[r2SCAN] LaZn₃N₃ [P6₃/mmc, No. 194]: shear modulus = 73 GPa, Young's modulus = 187 GPa
[r2SCAN+rVV10] ordered CsTe₀.₅Se₁.₅ [P2₁3, No. 198]: shear modulus = 7 GPa, Young's modulus = 18 GPa
[r2SCAN] Mg₃Hf₄Co₄Cu₃Sb₇ [Imm2, No. 44]: shear modulus = 69 GPa, Young's modulus = 173 GPa
[r2SCAN] Bi₂Ir₂O₇ [Fd-3m, No. 227]: shear modulus = 90 GPa, Young's modulus = 235 GPa